Within DFT (LDA), the (101̄0) surface of trigonal Pb₃Sn₃S₂Se₄ (P3̄m1, trigonal) (thickness t = 7.3 Å) is found to have an E_vac − E_VBM of 5.2 eV.